First-principles data

| formula | symmetry | case | functional | separation of the zirconium–oxygen neighbours most extended by the load at 12.5% applied tensile strain [angstrom] | separation of the zirconium–oxygen neighbours most extended by the load at 13.8% applied tensile strain [angstrom] | separation of the zirconium–oxygen neighbours most extended by the load at 15% applied tensile strain [angstrom] | separation of the zirconium–oxygen neighbours most extended by the load at 16.2% applied tensile strain [angstrom] | separation of the zirconium–oxygen neighbours most extended by the load at 17.5% applied tensile strain [angstrom] |
|---|---|---|---|---|---|---|---|---|
| zirconia | Pca21, no. 29 | polar orthorhombic phase (b < c < a), tension in the [010] direction, other stresses zero | DFT-r2SCAN | 2.248 | 2.306 | 2.372 | 2.458 | 2.568 |